Calculated properties

Q: What does r²SCAN give for calcium tantalum copper arsenide (CaTaCu2As3) (space group C2)?
A: The density is 6.31 g/cc and the E_coh is 4.28 eV atom⁻¹.

Task: estimate the G₀W₀@HSE06 result for Ni3BBrO8 (space group R-3m) (start: HSE06).
Answer: G0W0 quasiparticle band gap with an HSE06 starting point 3.50 eV, G0W0/HSE06 lowest spin-allowed direct bandgap 3.54 eV, CBM exchange splitting (G0W0, HSE06 starting point) 0.00 eV and valence band edge spin splitting (HSE06+G0W0) 0.00 eV

Q: What does HSE give for BaCl2F7 (space group P1)?
A: The calculated Eg^dir is 4.71 eV.

Q: What does r2SCAN+rVV10 give for Mg2SnPBr3 (space group P-3m1)?
A: The density is 4.17 g/cc, the decomposition energy (negative if stable) is 29 meV atom⁻¹, the E_coh is 3.34 eV atom⁻¹ and the total density of states (TDOS) at EF is 0.05 per eV per atom.